With DFT-r2SCAN, we obtain for gallium on the lead site (Ga_Pb) in FrPbF3 (#161) (sublattice concentration 1/6) a net spin moment of the cell of 1 μB and a largest spin moment on one atom of 0.392 μB.
Calculations on lutetium on the strontium site (Lu_Sr) in scheelite SrWO4 (#88) (doped with 10% lutetium) with MS-PBEl yield a net spin moment of the cell of 0.998 μB.